Computed values

Compound  Symmetry  Case  Functional  Remark  m_e* [m_0]  experimental value
Zn3Cs2N2S  P6/mmm  -  AM05  -  0.23  -
ZrGeSiO6  P2  -  DFT (PBE)  -  0.84  -
barium metaplumbate (BaPbO3)  Imma  -0.5% uniaxial strain along [100]  DFT (PBE)  doubtful: the gap is so narrow that the bands may be inverted  0.70  -
Bi2S3  -  sheet, +1% biaxial strain in its plane  SCAN  -  0.23  -
Ga2AlN3  Cc  -  DFT (PBE)  -  0.22  -
ordered W0.5Mo0.5O3  P4cc  -  DFT-LDA  doubtful  0.23  -
ordered PbZr0.5Ti0.5O3  Pmm2  +4.5% biaxial strain in the (001) plane  DFT-LDA  doubtful: the cells may differ in a second way, such as a distortion that only some of them made, so their differences needn't come from the stated change  0.48  -
β-tin nitride  -  -  MS2  -  0.08  -
In2GaAlS6  P-6m2  -  GLLB-SC  -  0.18  -
ZnMgPI  P3m1  at 8 GPa  r2SCAN meta-GGA  -  0.22  -
In2AlN3  Cmc21  -  PBEsol+D3  -  0.12  -
Al3YO6  R3  on the lattice of InAl3O6  DFT (PBE)  -  0.46  -
ordered In0.5Ga0.5S0.125Se0.875  P3m1  +1.5% biaxial strain in the (0001) plane, other dimensions held  PBE+D3(BJ)  doubtful: the gap is so narrow that the bands may be inverted  0.09  -
ordered Hf0.5Zr0.5S2  -  isolated sheet, +1% biaxial strain in its plane  DFT-LDA  doubtful  0.47  -
ordered Ga0.75Al0.25P0.75As0.25  Cm  -  PBEsol+D3(BJ)  doubtful  0.35  -
MoW2O9  Cmmm  +0.8% biaxial strain in the (001) plane  DFT (PBEsol)  doubtful: the gap is so narrow that the bands may be inverted  0.23  -
alumotantite (aluminum tantalate)  -  -1% uniaxial strain along [010]  DFT (PBE)  doubtful  1.13  -
ordered In0.5Al0.5P  P3m1  -  r2SCAN meta-GGA  -  0.36  -
ZnPbO2  P4/nmm  +2% biaxial strain in the (001) plane  DFT (PBEsol)  doubtful: the gap is so narrow that the bands may be inverted  0.24  -
ordered LiTa0.5Nb0.5O3  C2  +3.6% uniaxial strain along [010]  DFT (PBE)  -  2.27  -
ZnSiO3  Ibam  -0.5% uniaxial strain along [010]  DFT (PBEsol)  -  0.46  -
hexagonal zinc selenide  -  +3% biaxial strain in the (0001) plane, other dimensions held  WC  -  0.07  unstrained ZnSe (zincblende): electron mass 0.17 m_e (density-of-states)
ordered In0.5Ga0.5AlO3  R3  -2% biaxial strain in the (10-10) plane  PBE+D3(BJ)  -  0.29  -
ordered CuIn0.5Al0.5O2  P-3m1  +1.6% biaxial strain in the (0001) plane, other dimensions held  DFT (PBEsol)  -  0.52  -